We ran CCSD(T)//ωB97X-D3(BJ) on the gas-phase DEA reaction GaHF2 + e⁻ → GaF2⁻ + H (remark: not checked against measurements) and found that its thermochemical threshold at 0 K is 0.56 eV.
When the aqueous acid–base equilibrium [InCl3(H2O)3] ⇌ H⁺ + [InCl3(OH)(H2O)2]⁻ is calculated with ωB97M-V/SMD//B3LYP-D4 with 12 explicit outer waters (remark: this method missed its lab check; the method's mean absolute error on like measurements is 1.6 log units), the −log₁₀ Ka (T = 25 °C) is 4.5 and the ΔG° of reaction at 25 °C is 25.4 kJ/mol.
We ran r2SCAN on Ni on Al's site paired with one Al vacancy in NiAl (space group Pm-3m) (remark: not checked against measurements; its lowest form is Ni vacancy plus 2 × Ni on Al's site) and found that its activation volume for migration is 6.8 Å³, its Vineyard attempt frequency is 3.9 THz and its magnitude of the imaginary frequency at the saddle point is 4.8 THz.
We ran transition-state theory on optB88-vdW//r2SCAN+rVV10 on MoCl5 adsorbed on a full inhibitor layer of butanethiol (bound by BuSH + OH* → C4H9S* + H2O; 3.1 per nm²) on amorphous Ta2O5 surface with an OH density of 4.7 nm⁻² (surface cell area 1.27 nm², p = 10 Pa) (remark: not checked against measurements; one patch of a glass that a learned potential made; other bonds change too; the slab has a lower form; with estimated vibrations) and found that its log10 θ_mol,eq (fractional, non-reactive) at 400 °C is -2.8.
We ran rev-vdW-DF2//r2SCAN+rVV10 on MoCl5 adsorbed on a full inhibitor layer of trichloro(propyl)silane (bound by Si(nPr)Cl3 + H* → SiC3H7Cl2* + HCl; 2.6 per nm²) on a-Si3N4 slab terminated by NH2 (4.3 nm⁻²) and NH (4.3 nm⁻²) (slab cell with a surface area of 1.16 nm²) (remark: not checked against measurements; one patch of a glass that a learned potential made; the slab has a lower form) and found that its energy of molecular adsorption, with negative values meaning bound is -0.67 eV.
We ran B2GP-PLYP-D3(BJ)//ωB97X-D3(BJ) on the gas-phase dissociation Si(NHMe) → Si + NHMe (remark: not checked against measurements) and found that its bond dissociation energy (BDE) at 0 K is 4.15 eV.
We ran PBE0-D3(BJ)/SMD//B3LYP-D4 on the H2SO4-assisted Si-O hydrolysis step in aqueous etching of SiO2 (modeled by the SiF3-OSiH3 cluster) (3 additional explicit water molecules, 1 M preassociated etchant, associative pathway) (remark: this method missed its lab check) and found that its free energy of the pre-reaction complex with respect to the isolated reactants at 25 °C is 30.7 kJ/mol, its Gibbs energy of activation Δ‡G for TS1 measured from the isolated reactants (formation of the Si-O bond, 25 °C) is 50.7 kJ/mol, its ΔG of the first intermediate (adduct) vs. separated reactants at 25 °C is 30.1 kJ/mol, its free energy of intermediate 2 (an adduct) with respect to the isolated reactants at 25 °C is 40.9 kJ/mol, its free energy of the H-transfer transition state TS3 relative to the isolated reactants at 25 °C is 45.2 kJ/mol and its relative Gibbs energy of intermediate 3 (adduct, 25 °C, separated reactants = 0) is 39.2 kJ/mol.
When the reactant complex of the gas-phase ligand exchange MoOCl3 + SiH3N(CH3)2 → MoO(N(CH3)2)Cl2 + SiH3Cl (spin multiplicity 2) is calculated with ωB97X-D3(BJ), the entropy difference ΔS vs. free reactants (298 K, 1 bar) is -212.5 J/(mol K), the overall charge on the first reactant's atoms by Hirshfeld (stockholder) partitioning is -0.19 e and the fragment spin population of reactant 1 is 0.98.
We ran PBEsol (partly with r2SCAN force constants) + T-matrix and Boltzmann transport on B on Ge's site in diamond-cubic Ge (space group Fd-3m) (charge -1, no free-carrier scattering, 1e20 defects/cm³) (remark: the same calculation in r2SCAN missed its lab check on dopants that give free carriers; from a small supercell, whose images affect the defect strongly; the host's gap nearly or wholly closes in this functional) and found that its phonon thermal conductivity kph at 300 K for a Casimir length of 20 nm is 6.10 W/(m·K), its phonon thermal conductivity kph at 300 K for a Casimir length of 100 nm is 12.1 W/(m·K) and its phonon thermal conductivity kph at 300 K for a Casimir length of 1000 nm is 22.5 W/(m·K).
When the reaction Si-C + HCl → Si-Cl + H-C of one molecule with one Si-C bond in non-crystalline SiCN hydrogenated to 39 at.% H (cell formula Si36N22C28H54) (in the product state for a single 1.92 Å bond selected for its low transition-state energy, attacked Si coordinated by 2 N and 2 C, leaving C by 1 H and 3 Si at 93°, 102° and 146° to that bond) is calculated with r2SCAN+rVV10 (remark: the glass is a bond-switching model), the QTAIM charge of the attacked Si center is 2.90 e, the leaving C Bader charge is -1.38 e, the Bader charge of the molecule-derived Cl is -0.76 e and the net Bader charge on the transferring H is 0.00 e.
When the (111) nanotwin three interplanar spacings thick in InP (space group F-43m) (for the two interfaces together) is calculated with PBEsol on r2SCAN geometries (remark: not checked against measurements), the planar fault energy is 18.2 mJ/m².
When breakdown of HCOOH* into HCO* and OH* on an Ir(111) surface carrying a preadsorbed F layer of 11.6 atoms per nm² (lateral cell area: 1.03 nm²) is calculated with harmonic transition-state theory on optB88-vdW//rev-vdW-DF2 (remark: the same calculation in rev-vdW-DF2 missed its lab check on clean surfaces' barriers), the decadic logarithm of the forward rate coefficient in s⁻¹ at 200 °C is 5.2, the decadic logarithm of the forward rate coefficient in s⁻¹ at 300 °C is 6.4, the decadic logarithm of the forward rate coefficient in s⁻¹ at 400 °C is 7.3 and the common logarithm of the rate constant of the back reaction in s⁻¹ per site, at 300 °C and unit coverages is 9.7.
We ran ωB97M-V//r2SCAN+rVV10 on an inhibitor layer of butanal (bound by butanal → C4H8O*) on amorphous MoO3 surface bearing 4.1 OH groups per square nanometer, a model of the native oxide on Mo metal (slab cell with a surface area of 1.46 nm²) (remark: r2SCAN+rVV10 missed its lab check on layers' densities and losses; one patch of a glass that a learned potential made; some protons have moved; this layer may not form) and found that its reaction energy per additional molecule on increasing the coverage from 0 to 0.7 nm⁻² is -0.70 eV, its reaction energy per additional molecule on increasing the coverage from 0.7 to 1.4 nm⁻² is -0.84 eV, its reaction energy per additional molecule on increasing the coverage from 1.4 to 2 nm⁻² is -0.77 eV, its reaction energy per additional molecule on increasing the coverage from 2 to 2.7 nm⁻² is -0.37 eV, its reaction energy per additional molecule on increasing the coverage from 2.7 to 3.4 nm⁻² is -0.48 eV and its reaction energy per additional molecule on increasing the coverage from 3.4 to 4.1 nm⁻² is -0.44 eV.
We ran ωB97M(2)//PBE0-D3(BJ) on the gas-phase reaction HfEt4 + H2S → HfEt3(SH) + C2H6 (remark: not checked against measurements) and found that its molar enthalpy of reaction, Δ_rH_m, at 298 K is -153.5 kJ/mol.
We ran RPBE ΔSCF on r2SCAN+rVV10 geometries on a Si atom (bonded to N and 3 C; one of 2 alike) of intact adsorbed SiMe3(NHSiMe3) on clean (111) surface of rhodium (adsorbed at an areal density of 1.01/nm²) (remark: its lab check passed, but had no case like this; at best metastable, as a reacted form is lower) and found that its binding energy of the Si 2p3/2 photoemission line (zero at the Fermi level, calibrated using one measured line) is 100.25 eV.
When gaseous Ge(vinyl)4 is calculated with PBE0-D3(BJ), the r(Ge-C) between the central atom and the ligand is 1.938 angstrom, the IAO atomic charge at the Ge center is 0.96 e and the Bader partial charge on the Ge centre is 1.65 e.
We ran RPBE + dilute-defect thermodynamics on a Re antisite on the Al site (Re_{Al}) in Re2Al (space group I4/mmm) (remark: not checked against measurements) and found that its E_f,eff (low T, stoichiometric composition) is 1.30 eV.
We ran transition-state theory on RPBE//r2SCAN+rVV10 on the etch step (*O)Si(CH3)3 + HCl(g) → *OH + SiCl(CH3)3(g) (HCl breaking the last Si-O back bond) on (101)-oriented α-cristobalite SiO2 with 4.9 single surface silanol groups per square nanometer (1.63 nm² slab model) (remark: r2SCAN+rVV10 missed its lab check on barriers) and found that its decadic logarithm of the barrier-crossing frequency per vacant site in s⁻¹ from the gas at 1 Torr and 25 °C is -23.0, its decadic logarithm of the barrier-crossing frequency per vacant site in s⁻¹ from the gas at 1 Torr and 250 °C is -12.3 and its decadic logarithm of the barrier-crossing frequency per vacant site in s⁻¹ from the gas at 1 Torr and 600 °C is -6.5.
We ran DD-PBE0 on HSE06 geometries on B on Hf's site in monoclinic HfO2 (space group P21/c) (charge 0, spin 1/2, about C1 symmetry, nucleus: Hf with 7 O at 2.03 to 2.20 Å, 2.18 Å from the atom with the most spin) and found that its net unpaired spin inside the atomic Voronoi polyhedron is -0.013 electrons.
We ran B2GP-PLYP-D3(BJ)//ωB97X-D3(BJ) on e + CF3OCF=CF2 → CF3OCCF2 + F+ + 2e (dissociative ionization, gas phase) (parent molecule: perfluoro(methyl vinyl ether)) (remark: this method's mean absolute error is over its lab check's limit) and found that its thermochemical threshold at 0 K is 22.56 eV.
We ran PBEsol (partly with r2SCAN force constants) + T-matrix and Boltzmann transport on P on O's site in MgO (space group Fm-3m) (charge -1, no free-carrier scattering) (remark: the same calculation in r2SCAN missed its lab check on dopants that give free carriers; the defect's scattering is probably a little low) and found that its lattice contribution to the thermal conductivity at 300 K with 1 × 10¹⁷ defects per cm³ is 54.2 W/(m·K), its phonon heat conductivity for 1 × 10¹⁸ defects per cubic centimetre at 300 K is 53.9 W/(m·K), its phonon contribution to the thermal conductivity at 300 K with 1 × 10¹⁹ defects per cm³ is 51.1 W/(m·K), its κph (T = 300 K, N_def = 1 × 10²⁰ cm⁻³) is 38.0 W/(m·K) and its kL (300 K, defect conc. 1e21 cm⁻³) is 19.5 W/(m·K).
We ran transition-state theory on HSE06-D3(BJ)//r2SCAN+rVV10 with a CCSD(T) cluster correction on the reaction SiH3CH3(g) + H* → SiH2CH3* + H2(g) (exchange with a surface group; the two bonds swap partners) at a surface Ge atom next to Ge on hydrogen-terminated Si(001)-2×1 surface (lateral cell size 2.36 nm²) (remark: not checked against measurements) and found that its log10 of the number of barrier crossings per second per free site from the gas at 1 Torr and 400 °C is -12.8, its log10 of the number of barrier crossings per second per free site from the gas at 1 Torr and 600 °C is -9.0, its log10 of the number of barrier crossings per second per free site from the gas at 1 Torr and 800 °C is -6.6, its log10 of the number of barrier crossings per second per free site from the gas at 1 Torr and 1000 °C is -4.9, its log10 of the first-order rate constant in s⁻¹ for barrier crossing from the adsorbed state at 400 °C is -4.7 and its log10 of the first-order rate constant in s⁻¹ for barrier crossing from the adsorbed state at 600 °C is -0.6.
We ran PBEsol ΔSCF on r2SCAN geometries on the P–vacancy complex (P_{C}–V_{C}) in 4H-SiC (4H polytype, charge +1, on the C site with 4 Si at 1.89 Å and the C site with 4 Si at 1.88 to 1.90 Å, atom: C with 4 Si at 1.89 to 1.96 Å, 3.0 Å from the defect) (remark: such values missed their lab check) and found that its C 1s BE shift referenced to the same crystallographic site in the pristine host is 0.61 eV and its C 1s core-level shift with respect to the site-averaged pristine bulk value is 0.63 eV.
When the reaction Ru(tmm)(CO)3 → Ru(tmm)(CO)2* + CO* (Ru(tmm)(CO)3 = tricarbonyl(trimethylenemethane)ruthenium) at a full inhibitor layer of pivalic acid (bound by tBuCOOH → C5H9O2* + ½ H2; 3.9 per nm²) on bare TiN(100) surface (slab cell with a surface area of 1.78 nm²) is calculated with rev-vdW-DF2//r2SCAN+rVV10 (remark: not checked against measurements; from a constrained structure, not a true saddle; the reference layer relaxed to a lower form), the transition-state energy referenced to the reactants at infinite separation is 5.87 eV and the TS energy on the inhibited surface relative to that on the uninhibited surface, each at its best site is 6.17 eV.